{"compound": "rhombohedral Cd₂SeTe", "space_group": "R3m", "system": "(11-20) slab, 11.1 Å thick layer", "method": "PBE", "remark": "doubtful: it includes the strain energy of another functional's geometry", "surface energy [J/m2]": 0.20}
{"compound": "rhombohedral ScGaN₂", "space_group": "R-3m", "system": "(11-20) slab, 4.7 Å thick layer", "method": "MACE-MPA-0 (machine-learned potential)", "surface energy [J/m2]": 2.02}
{"compound": "rhombohedral In₂CO", "space_group": "R3m", "system": "(11-20) slab, 3.7 Å thick layer", "method": "r2SCAN", "remark": "doubtful: it includes the strain energy of another functional's geometry", "surface energy [J/m2]": 0.87}
{"compound": "rhombohedral Zn₂SSe", "space_group": "R3m", "system": "(11-20) slab, 7.8 Å thick layer", "method": "r2SCAN+rVV10", "remark": "doubtful: it includes the strain energy of another functional's geometry", "surface energy [J/m2]": 0.58}
{"compound": "L10 NiCu", "system": "(110) slab, 14.0 Å thick layer", "method": "SevenNet-0 (machine-learned potential)", "surface energy [J/m2]": 1.68}
{"compound": "chalcopyrite silver indium selenide", "system": "(110) slab, 4.4 Å thick layer", "method": "PET-OMAD-S+D3(BJ) (machine-learned potential)", "surface energy [J/m2]": 0.51}
{"compound": "rocksalt yttrium arsenide", "system": "(001) slab, 14.6 Å thick layer", "method": "MACE-MPA-0 (machine-learned potential)", "surface energy [J/m2]": 0.73}
{"compound": "rhombohedral InGa₂AlSb₄", "space_group": "R3m", "system": "(11-20) slab, 6.6 Å thick layer", "method": "r2SCAN+rVV10", "remark": "doubtful: it includes the strain energy of another functional's geometry", "surface energy [J/m2]": 0.66}
{"compound": "PtNiGeSi", "space_group": "P4mm", "system": "(110) surface, 9.4 Å film", "method": "optB88-vdW", "remark": "doubtful: it includes the strain energy of another functional's geometry", "surface energy [J/m2]": 0.71}
{"compound": "TiNbP2", "space_group": "Imm2", "system": "(100) surface, 6.6 Å film", "method": "MACE-MPA-0 (machine-learned potential)", "surface energy [J/m2]": 2.32}
{"compound": "trigonal HfSiC₂", "space_group": "P3m1", "system": "(11-20) slab, 8.3 Å thick layer", "method": "LDA", "surface energy [J/m2]": 1.70}
{"compound": "CGeSi6", "space_group": "P3m1", "system": "(11-20) surface, 9.2 Å film", "method": "PET-MAD-S 1.6 (machine-learned potential)", "surface energy [J/m2]": 0.89}
{"compound": "layered α-lithium aluminate", "system": "(11-20) slab, 7.1 Å thick layer", "method": "revPBE", "remark": "doubtful: it includes the strain energy of another functional's geometry", "surface energy [J/m2]": 2.11}
{"compound": "monoclinic PdCu₅", "space_group": "C2/m", "system": "(100) slab, 12.7 Å thick layer", "method": "PBE", "surface energy [J/m2]": 1.42}
{"compound": "rhombohedral zinc germanium nitride", "space_group": "R-3m", "system": "(10-10) slab, 4.3 Å thick layer", "method": "r2SCAN", "surface energy [J/m2]": 2.00}
{"compound": "ZrTiSi4", "space_group": "P2/c", "system": "(001) surface, 6.4 Å film", "method": "vdW-DF-C09", "remark": "doubtful: it includes the strain energy of another functional's geometry", "surface energy [J/m2]": 2.44}
{"compound": "monoclinic VPtNi", "space_group": "C2/c", "system": "(001) slab, 6.4 Å thick layer", "method": "PET-OMat-S (machine-learned potential)", "surface energy [J/m2]": 2.05}
{"compound": "cubic HfW", "space_group": "Pm-3m", "system": "(110) slab, 7.0 Å thick layer", "method": "PBE", "remark": "doubtful: it includes the strain energy of another functional's geometry", "surface energy [J/m2]": 2.18}
{"compound": "FeTi2S2Se2", "space_group": "C2/m", "system": "(110) surface, 9.7 Å film", "method": "PET-OMat-S (machine-learned potential)", "surface energy [J/m2]": 0.55}
{"compound": "WZ aluminum arsenide", "system": "(11-20) slab, 10.0 Å thick layer", "method": "r2SCAN", "remark": "doubtful: it includes the strain energy of another functional's geometry", "surface energy [J/m2]": 0.79}
{"compound": "orthorhombic HfPdSi", "space_group": "Pnma", "system": "(010) slab, 7.7 Å thick layer", "method": "PBE", "remark": "doubtful: it includes the strain energy of another functional's geometry", "surface energy [J/m2]": 2.35}
{"compound": "trigonal Co₂AlSi₂", "space_group": "P-3m1", "system": "(11-20) slab, 5.8 Å thick layer", "method": "PBEsol", "surface energy [J/m2]": 1.89}
{"compound": "rhombohedral MgZnTe₂", "space_group": "R3m", "system": "(11-20) slab, 8.8 Å thick layer", "method": "MS2", "remark": "doubtful: it includes the strain energy of another functional's geometry", "surface energy [J/m2]": 0.32}
{"compound": "monoclinic NiAl₂", "space_group": "P2₁/m", "system": "(010) slab, 4.2 Å thick layer", "method": "EAM (force field)", "surface energy [J/m2]": 1.51}
{"compound": "TaMo2", "space_group": "Fmmm", "system": "(110) surface, 6.6 Å film", "method": "MACE-MPA-0 (machine-learned potential)", "surface energy [J/m2]": 3.19}
{"compound": "M'-YTaO4", "space_group": "P2/c", "system": "(010) surface, 16.3 Å film", "method": "SevenNet-0 (machine-learned potential)", "surface energy [J/m2]": 0.63}
{"compound": "rocksalt barium selenide", "space_group": "Fm-3m", "system": "(001) slab, 16.4 Å thick layer", "method": "LDA (VWN)", "remark": "doubtful: it includes the strain energy of another functional's geometry", "surface energy [J/m2]": 0.40}
{"compound": "rhombohedral Mg₂CdZnO₄", "space_group": "R-3m", "system": "(11-20) slab, 4.6 Å thick layer", "method": "PBE+D3(BJ)", "remark": "doubtful: it includes the strain energy of another functional's geometry", "surface energy [J/m2]": 2.09}
{"compound": "orthorhombic TiIrSi₂", "space_group": "Pmc2₁", "system": "(010) slab, 4.7 Å thick layer", "method": "r2SCAN", "remark": "doubtful: it includes the strain energy of another functional's geometry", "surface energy [J/m2]": 1.52}
{"compound": "rhombohedral ScNbC₂", "space_group": "R-3m", "system": "(11-20) slab, 4.8 Å thick layer", "method": "rev-vdW-DF2", "remark": "doubtful: it includes the strain energy of another functional's geometry", "surface energy [J/m2]": 3.42}
{"compound": "rhombohedral GaAl₃O₆", "space_group": "R-3", "system": "(11-20) slab, 4.9 Å thick layer", "method": "r2SCAN", "surface energy [J/m2]": 1.64}
{"compound": "monoclinic barium diselenide", "space_group": "C2/c", "system": "(010) slab, 12.0 Å thick layer", "method": "LDA", "surface energy [J/m2]": 0.69}